Computed values

rhombohedral CaBi3O6 (3-2-12) surface (R-3), outermost layer a half layer of O, subsurface 2 O (out of 3 O), O (out of 3 O), a half layer of O and O by r2SCAN -> surface energy per unit area 0.58 J/m^2
orthorhombic silver(I) sulfide (102) surface (Cmcm), outermost layer Ag2S, subsurface Ag2S, from the bulk band edges by HSE06 -> ionization potential (IP) 6.13 eV
chalcopyrite ZnSiAs2 (I-42d), (001) surface, ending in half a plane of As over ZnSi, from the bulk band edges by r2SCAN -> electron affinity 3.97 eV
tetragonal Ti3Pt4Bi2Sb2 (101) surface (I-42m), outermost layer a half layer of Bi, subsurface Pt, from the bulk band edges by r2SCAN -> electron affinity 3.82 eV
rock-salt CaS (Fm-3m), Na on Ca's site by r2SCAN with HSE06 band edges (remark: further charges may be stable) -> ε(0/1-) − E_v 0.38 eV, E_c − ε(0/1-) 3.04 eV
orthorhombic zirconium trisulphide (Cmcm), point defect As_S, site 8g at 0.2 0.91 0.25 by HSE06 -> ε(3+/2+) − E_v 0.26 eV, E_c − ε(3+/2+) 1.57 eV, ε(2+/1+) − E_v 0.35 eV, E_c − ε(2+/1+) 1.48 eV, ε(1+/0) − E_v 0.82 eV, E_c − ε(1+/0) 1.00 eV
tetragonal Cd4TeSeS2 (I-42m), point defect Fe_Cd by r2SCAN+rVV10 with HSE06 band edges -> unpaired electron number in the q = +1 state 5, unpaired electron number in the q = 0 state 4
monoclinic Cd3Se2S (Cc), point defect N_S by r2SCAN+rVV10 with HSE06 band edges -> ε(0/1-) − E_v 0.20 eV, E_c − ε(0/1-) 1.49 eV
triclinic RuSi4P4 (P1), point defect Va_Ru by r2SCAN with HSE06 band edges -> spectral width of the emission at T = 300 K (h⁺ capture, initial q = -1) 0.22 eV
orthorhombic LiLa2HO3 (101) surface (Immm), outermost layer a half layer of LiO, subsurface O, from the bulk band edges by r2SCAN -> ionization potential (IP) 4.29 eV
monoclinic LaCuMnSe3 (100) surface (P2_1/m), outermost layer Se, subsurface Mn, Se and La by r2SCAN -> theoretical surface band gap 1.01 eV
monoclinic AsPO4 (P2_1/m), point defect Va_O, site 4f at 0.2 0.56 0.23 by r2SCAN+rVV10 with HSE06 band edges (remark: further charges may be stable; By its imaginary polar vibration the perfect crystal would distort at 0 K, and these numbers are for the undistorted form) -> ε(2+/0) − E_v 3.07 eV, E_c − ε(2+/0) 3.07 eV
spinel magnesium orthogermanate, point defect Sb_Ge by HSE06 -> ε(1+/0) − E_v 3.85 eV, E_c − ε(1+/0) 1.37 eV, ε(0/1-) − E_v 4.59 eV, E_c − ε(0/1-) 0.63 eV
rhombohedral Ba3W2O9 (R-3c) by r2SCAN -> energy above the convex hull 0.0 meV atom⁻¹, cohesive energy E_c 6.32 eV/atom, calculated density 7.36 g cm⁻³, E_form (SOC) -2.911 eV/atom
SnGe3Te4 (Pmmm), (001) surface, ending in half a plane of GeTe over GeTe and SnTe by r2SCAN+rVV10 -> scalar surface stress ½ Tr f (positive if tensile) -0.1 N/m
monoclinic RbBe2P3O10 (C2/c), point defect Rb_i by HSE06 (remark: further charges may be stable) -> ε(1+/0) − E_v 6.14 eV, E_c − ε(1+/0) 1.46 eV